Computed values

Q: What does r²SCAN give for B in an interstitial site of the Σ3 (112)[1-10] symmetrical tilt boundary in CsCl-structured RuAl (lowest-energy site, one solute atom per 0.87 nm²) (remark: the host has moments that may be an artifact)?
A: The shortest B-Ru distance from the solute is 1.97 Å, the shortest B-Al distance from the solute is 2.07 Å, the net Bader charge of the B solute is -0.86 e and the site volume of the B solute from Voronoi tessellation is 8.5 Å^3.

Task: estimate the r2SCAN molecular dynamics result for the recoil ejection of SiCl from the surface of Si(111), with one H on each top Si atom, then modified (added HCl: 0.9 per nm²) (kick along the outward normal to the group SiCl as a whole, which has 3 Si-Si bonds to the surface and whose Si lies 2.24 Å below the highest atom, 1.15 nm² cell at 0 K, one trajectory after a recoil of 9.623 eV).
Answer: vertical displacement of SiCl at 9.68 fs 0.51 Å, vertical displacement of SiCl at 20.16 fs 1.02 Å, vertical displacement of SiCl at 33.91 fs 1.56 Å, vertical displacement of SiCl at 49.29 fs 2.04 Å, vertical displacement of SiCl at 69.09 fs 2.55 Å and vertical displacement of SiCl at 93.29 fs 3.02 Å

Q: What does r²SCAN give for an O atom (bonded to 2 In and 2 Zn; 2.99 Å from the defect) at interstitial H (charge -1; as a hydroxyl; nearest metals In at 2.6 Å, Zn at 2.7 Å, In at 2.7 Å, In at 2.7 Å and Zn at 2.8 Å) in amorphous InZnO_x (In/Zn = 2/1) (remark: not checked against measurements; a learned potential made the glass; it may ionize in a larger cell; metals trap two of the electrons, and in HSE06 such forms are almost never as stable as charge +1; without the cell's charged background, about 0.2 eV higher per unit of positive charge; with the core hole its sign may differ)?
A: The initial-state O 1s binding energy relative to the average for oxygen in the defect-free film is -0.50 eV and the initial-state O 1s core-level shift (CLS) from the same atom's binding energy in the pristine structure is -0.15 eV.

Q: What does rev-vdW-DF2 give for pseudomorphic Rh/Au(110) (remark: the same calculation in r2SCAN+rVV10 missed its lab check on wetting; two layers have merged into one denser, buckled layer)?
A: The per-atom energy of added monolayer 3 with the unstrained bulk metal as zero is 0.23 eV.

Task: estimate the ωB97M-V//ωB97X-D3(BJ) result for the gas-phase ion-pair formation e⁻ + Zr(NEtMe)4 → Zr(NEtMe)3⁺ (rearranged) + NEtMe⁻ + e⁻ (remark: not checked against measurements).
Answer: 0 K thermochemical limit for the reaction 8.02 eV

Task: estimate the HSE06//r2SCAN+rVV10 result for the removal of one surface atom as GeO(g) on O-modified H:Si0.5Ge0.5(100)-(2×1) (1.6 O adsorbed per nm², initially one H per dimer atom) (1.23 nm^2 surface supercell) (remark: not checked against measurements; a rebuilt layer, which a real surface needn't reach; an upper bound; one random arrangement of the alloy).
Answer: lowest removal energy found among the sites, with any ligands supplied by the surface 4.96 eV

Q: What does harmonic transition-state theory on rev-vdW-DF2 give for the reaction HI* + O* → OH* + I* on Ni/Si-terminated NiSi(010) (axes b < a < c) (remark: this method missed its lab check on barriers)?
A: The log10 of the reverse rate constant in s⁻¹ at 300 °C, per site at unit coverages is 2.9.

Task: estimate the CCSD(T)//ωB97X-D3(BJ) result for the gas-phase dissociative electron attachment e⁻ + Nb(O)Me2 → Nb(O)Me⁻ + CH3 (remark: not checked against measurements; some of this molecule's thresholds have a large triples correction; a ground state's spin is unsure).
Answer: 0 K thermochemical limit for the reaction 1.97 eV